We ran rev-vdW-DF2 on the reaction C2H6* → 2 CH3* on Ru(0001) and found that its C-C distance in the transition state (breaking bond) is 1.86 Å, its magnitude of the transition state's imaginary frequency (rigid slab) is 659 cm-1, its net Bader charge on the adsorbate in the transition state is -0.13 e and its zero-point correction to the forward barrier is -0.19 eV.

When the reaction cyclo[C(CCH)CCCHCH]* → CHCC(C)CHCHC* on Ir(211) is calculated with rev-vdW-DF2, the C-C distance in the transition state (breaking bond) is 1.90 Å, the magnitude of the transition state's imaginary frequency (rigid slab) is 374 cm-1, the net Bader charge on the adsorbate in the transition state is -0.76 e and the zero-point correction to the forward barrier is -0.04 eV.